Calculated properties

Task: estimate the r2SCAN+D3(BJ) result for trigonal Zr₃TeSe₅ (#157) (on the lattice of Ti3TeSe5).
Answer: mean nearest-neighbor separation 2.651 angstrom and average distance from the Zr site to its 6 nearest neighbors 2.672 angstrom

Task: estimate the hybrid DFT (HSE06) result for Ba2SrRuO6 (I4/m) (-1% biaxial strain in the (001) plane) (remark: not the ground state).
Answer: largest on-site spin moment 1.168 Bohr magnetons, E_strain 2.033 meV/atom and average in-plane stress (tensile positive) -2.128 GPa

Q: What does DFT (r2SCAN) give for orthorhombic Hf₄C₃O (#65)?
A: The ΔEf is -1.58 eV atom⁻¹.

Task: estimate the r2SCAN+rVV10 result for monoclinic MgGeO₃ (#11).
Answer: ΔEf -2.36 eV atom⁻¹
Experimentally, MgGeO3 (phase not stated) has a formation enthalpy of -1208.3 kJ/mol, or -2.5046 eV/atom (298 K).